rubidium hafnium fluoride (Rb2HfF6) (P-3m1), (11-20)-oriented surface, 12.2 Å film
functional: DFT (LDA)
remark: doubtful: it includes the strain energy of another functional's geometry
surface energy σ: 0.40 J/m²

Sn4HfS2Se8 (P3m1), P_S defect (site 2 of 2), 12.5% P
functional: vdW-DF2
total spin moment per cell: 0.965 μ_B
largest local magnetic moment (spin contribution): 0.223 μ_B

Ti-Pd-Ga-Bi compound Ti2Pd2GaBi (I-42d), (110)-oriented surface, 6.5 Å film
functional: DFT-HSE06
remark: doubtful: the run may have ended in a false, metastable or unconverged electronic or spin state
work function Φ: 4.08 eV

(100)-oriented ordered GaP0.2Sb0.8 surface (Imm2), 8.5 Å film
functional: PET-OMat-S+D3(BJ) (machine-learned potential)
surface energy σ: 0.68 J/m²

L21 SnRu2Zr
functional: HSEsol
average DOS within approximately ±0.4 eV of the Fermi level: 0.056 states/eV per atom

V6GeSb (Pm-3), neutral Vac_Ge defect, 32-atom cell, from the pure elements
functional: DFT-PBEsol
formation enthalpy: 5.68 eV

Y-Au-Zn compound Y3Au2Zn3 (Cmcm), (010)-oriented surface, 10.3 Å film
functional: DFT-r2SCAN
work function Φ: 3.13 eV

strontium vanadium oxide (SrV3O7) (Pmmn), Au_V defect (10-fold site), 8.33% Au
functional: DFT-r2SCAN
remark: doubtful
total spin moment per cell: 6 μ_B
largest local magnetic moment (spin contribution): 0.753 μ_B

Ir-Au compound IrAu8 (I4/mmm), (110)-oriented surface, 12.2 Å film
functional: DFT-r2SCAN
surface energy σ: 1.08 J/m²

MoNbSe3Te (Pmn2_1), two-dimensional crystal, 3 layers
functional: HSE06+D3(BJ)
average DOS within approximately ±0.2 eV of the Fermi level: 0.526 states/eV per atom

Mg-Sc-Fe compound MgSc2Fe (P4/mmm)
functional: DFT-PBEsol
remark: doubtful
average Fermi velocity: 3.242 10⁵ m/s

Sc-Zn-In compound Sc3Zn2In (P4/mmm)
functional: MGGAC
average DOS within approximately ±0.4 eV of the Fermi level: 0.601 states/eV per atom